At the DFT-LDA level, a neutral Se vacancy (site 1 of 2) in Cu2Ga2SSe3 (C2) (32-atom cell, from the pure elements) (remark: doubtful: it includes the strain energy of another functional's geometry) shows an E_form of 2.89 eV.
At the LAK level, a neutral P-site vacancy (site 2 of 3) in In4Al2P3Sb3 (P3m1) (36-atom cell, from the pure elements) (remark: doubtful: it includes the strain energy of another functional's geometry) shows an E_form of 2.80 eV.
At the PET-MAD-S 1.6 (machine-learned potential) level, a neutral C vacancy (site 2 of 5) in PbSi4C5 (R3m) (30-atom cell, from the pure elements) shows an E_form of 2.50 eV.
According to WC, neutral interstitial O in HfMoAs2 (Imm2) (36-atom cell, from the pure elements) (remark: doubtful: it includes the strain energy of another functional's geometry) has an E_form of -2.42 eV.